DFT results

1. CsRbLiInCl6 (space group F-43m, cubic): LDA (remark: doubtful: it includes the strain energy of another functional's geometry) ΔH<sub>mix</sub> relative to Rb<sub>2</sub>LiInCl<sub>6</sub> (Fm-3m) and Cs<sub>2</sub>LiInCl<sub>6</sub> (Fm-3m) 0.973 meV atom⁻¹